DFT results

r2SCAN meta-GGA run on rock-salt SrO, temperature: 300 finished: lattice thermal conductivity along [001] at 300 K obtained by solving the BTE with r2SCAN force constants = 13.35 W/(m K); vs experimental value: thermal conductivity 0.12 W/(cm K) (rocksalt, 298 K)
r2SCAN meta-GGA run on NaMg2F5 (Cmcm), temperature: 300 finished: lattice thermal conductivity along [001] at 300 K obtained by solving the BTE with r2SCAN force constants = 2.76 W/(m K)
r2SCAN meta-GGA run on Al5As3S3 (Cm), temperature: 300, grain: 1 finished: lattice thermal conductivity along [001] at 300 K obtained by solving the BTE with r2SCAN force constants = 22.23 W/(m K)
r2SCAN meta-GGA run on Ag2ZnGeS4 (Pc), temperature: 300 finished: lattice thermal conductivity along [001] at 300 K obtained by solving the BTE with r2SCAN force constants = 0.69 W/(m K)
r2SCAN meta-GGA run on LiHfON (I41md), temperature: 300, grain: 20 finished: lattice thermal conductivity along [001] at 300 K obtained by solving the BTE with r2SCAN force constants = 9.48 W/(m K)
r2SCAN meta-GGA run on ZnInAlTe4 (I-4), temperature: 300 finished: lattice thermal conductivity along [001] at 300 K obtained by solving the BTE with r2SCAN force constants = 4.05 W/(m K)
r²SCAN+rVV10 run on Cu2BeSiTe4 (I-4), temperature: 300 finished: lattice thermal conductivity along [001] at 300 K obtained by solving the BTE with r2SCAN force constants = 12.48 W/(m K)
r2SCAN meta-GGA run on Mg2GaSbO6 (R3), temperature: 300 finished: lattice thermal conductivity along [001] at 300 K obtained by solving the BTE with r2SCAN force constants = 10.31 W/(m K)
r2SCAN meta-GGA run on CuGaSeS (Cc), temperature: 300 finished: lattice thermal conductivity along [001] at 300 K obtained by solving the BTE with r2SCAN force constants = 8.00 W/(m K)
r2SCAN meta-GGA run on ZnBe3Se4 (I-42m), temperature: 300 finished: lattice thermal conductivity along [001] at 300 K obtained by solving the BTE with r2SCAN force constants = 25.34 W/(m K)
r2SCAN meta-GGA run on Ga3SiCN3 (Pm), temperature: 300, grain: 1000 finished: lattice thermal conductivity along [001] at 300 K obtained by solving the BTE with r2SCAN force constants = 125.73 W/(m K)
r2SCAN meta-GGA run on BeZnSi2P4 (I-42m), temperature: 300 finished: lattice thermal conductivity along [001] at 300 K obtained by solving the BTE with r2SCAN force constants = 41.18 W/(m K)
r²SCAN+rVV10 run on Zn5TeSe4 (I-4), temperature: 300 finished: lattice thermal conductivity along [001] at 300 K obtained by solving the BTE with r2SCAN force constants = 13.04 W/(m K)
r²SCAN+rVV10 run on Ga4SnSb2Te (I-4), temperature: 300 finished: lattice thermal conductivity along [001] at 300 K obtained by solving the BTE with r2SCAN force constants = 12.40 W/(m K)
r2SCAN meta-GGA run on BaLaCuS3 (Pnma), temperature: 300 finished: lattice thermal conductivity along [001] at 300 K obtained by solving the BTE with r2SCAN force constants = 1.70 W/(m K)
r2SCAN meta-GGA run on CuBe2GaSe4 (I-4), temperature: 300 finished: lattice thermal conductivity along [001] at 300 K obtained by solving the BTE with r2SCAN force constants = 14.36 W/(m K)